First-principles data

Pd₃Ir₂ (space group C2/m) / HSE06 hybrid DFT / volume per atom 14.5 A^3/atom
Au2Ga2GeO6 (space group C2/m), at 9 GPa / DFT (PBEsol) / volume per atom 11.9 A^3/atom
BiLi₂KS₄ (space group I4̄2m) / SevenNet-0 (machine-learned potential) / formation energy -0.71 eV per atom
AgYS₂ (space group P2/m) / r2SCAN meta-GGA / formation energy -1.58 eV per atom
TiWSiGe₃ (space group C2) / GAM (remark: doubtful: it relaxed to a cell whose proportions differ from the given one's by over 8%) / volume per atom 14.2 A^3/atom
Zn₅BeS₄Se₂ (space group P3m1) / DFT (PBEsol) / formation energy -0.79 eV per atom
Sn₂Cd₃ZnSr₂Si₂ (space group C2) / PET-OMat-S (machine-learned potential) / volume per atom 25.2 A^3/atom
SrTe₂O₆ (space group R3) / DFT-LDA / volume per atom 14.2 A^3/atom